First-principles data

formula, space group, theory, result
Cs3La2US6, C2/m, r2SCAN+rVV10, hole mass (at 4° from a) 17 m_e; hole mass (along b) 41 m_e
NaCmTe2, R-3m, r2SCAN+rVV10, hole mass (in the ab plane) 0.48 m_e; hole mass (along c) 2.1 m_e
Co2FeMn3O24P6, P1, r2SCAN+U, hole mass (at 12° from the normal to the ac plane) 1.6 m_e; hole mass (at 16° from [11−1]) 6.1 m_e; hole mass (at 16° from [101]) 17 m_e
Ga2SeTe2, Cc, r2SCAN+rVV10, hole mass (at 3° from c) 0.37 m_e; hole mass (at 3° from the normal to the bc plane) 1.3 m_e; hole mass (along b) 2.6 m_e
Bi2O5Pd, Pnma, DFT-r2SCAN, hole mass (along b) 1.6 m_e; hole mass (along c) 11 m_e; hole mass (along a) 11 m_e
GaCmTeO6, P-31c, DFT-r2SCAN, hole mass (in the ab plane) 7.9 m_e; hole mass (along c) 41 m_e
Cs2Nb4O11, Imma, DFT-r2SCAN, hole mass (along a) 3.4 m_e; hole mass (along c) 30 m_e
NpPu3Rb3S8, R-3m, r2SCAN+rVV10, hole mass (in the ab plane) 1.9 m_e